Computed values

At the TPSS level, ordered Hf0.25Zr0.25Ti0.5O2 (space group P422, tetragonal) (remark: doubtful: it includes the strain energy of another functional's geometry) shows an energy of mixing from HfTiO4 and ZrTiO4 in the P4/nbm structure of -0.095 meV/atom.